{"compound": "dissociation of adsorbed AlI₃ into adsorbed AlI₂ and I on PF₃-precovered Al/Ir-terminated IrAl(110) (2.9 PF₃/nm²)", "system": "in-plane cell area 1.02 nm²", "method": "rev-vdW-DF2", "remark": "this method missed its lab check on clean surfaces' barriers; an adsorbed state may be short-lived; the saddle has no imaginary mode on a rigid slab; the layer rearranges into a higher form than its reference, and a lower one may exist", "activation energy (E_a) relative to the adsorbed reactant state [eV]": 0.07}
{"compound": "reaction Ni(tmeda)Cl2* → NiCl2* + tmeda* on Ni/Si-terminated NiSi(111) precovered with 5.2 CH3 per nm²", "system": "1.54 nm² cell, tmeda: tetramethylethylenediamine", "method": "rev-vdW-DF2", "remark": "this method missed its lab check on clean surfaces' barriers; DFT didn't follow the whole path", "activation energy (E_a) relative to the adsorbed reactant state [eV]": 0.92, "transition-state energy relative to the gas-phase reactant [eV]": 0.31}